First-principles data

Formula; Symmetry; Functional; Result
Zr6FeGa2; P-62m; Meep, on r2SCAN; "wire-grid polarizer extinction ratio at 248 nm 29.7 dB; WGP transmittance at 248 nm 48 %"
Sc4SeS5; C2/m; perturbation theory (r2SCAN); AMSET input high-frequency relative permittivity 7.3